Computed values

compound  symmetry  system  method  remark  result
tetragonal Au4Cu3(1 0 0)  I4/mmm, No. 139  5.8 Å slab  PBEsol  doubtful  near-Fermi-level density of states (DOS, window half-width ≈ 0.2 eV) 0.261 states/eV per atom
Zr2AlSi2  Immm  (100) surface, 3.9 Å film  BEEF-vdW  -  near-Fermi-level density of states (DOS, window half-width ≈ 0.2 eV) 0.777 states/eV per atom
FeIrPt6  I4/mmm  (100) surface, 9.6 Å film  HSE06  -  near-Fermi-level density of states (DOS, window half-width ≈ 0.2 eV) 0.495 states/eV per atom; spin polarization near the Fermi level -5.39 %; maximum local spin moment 3.799 Bohr magnetons
Zr2Se  P63/mmc  (11-20) surface, 5.2 Å film  r2SCAN  -  near-Fermi-level density of states (DOS, window half-width ≈ 0.2 eV) 1.118 states/eV per atom
orthorhombic Ca2Zn3Ge(1 1 0)  Pmc21, No. 26  7.6 Å slab  r2SCAN+SOC  -  near-Fermi-level density of states (DOS, window half-width ≈ 0.2 eV) 0.559 states/eV per atom
tetragonal LuCuAs2(1 0 0)  P4/nmm, No. 129  7.6 Å slab  vdW-DF  -  near-Fermi-level density of states (DOS, window half-width ≈ 0.2 eV) 0.150 states/eV per atom
orthorhombic YCoAl2(0 0 1)  Cmcm, No. 63  7.0 Å slab  SOGGA  -  near-Fermi-level density of states (DOS, window half-width ≈ 0.2 eV) 0.553 states/eV per atom
tetragonal Sc3MnNi2  P4/mmm, No. 123  -  HSE06  -  near-Fermi-level density of states (DOS, window half-width ≈ 0.2 eV) 0.482 states/eV per atom; spin polarization near the Fermi level 12.73 %; maximum local spin moment 4.258 Bohr magnetons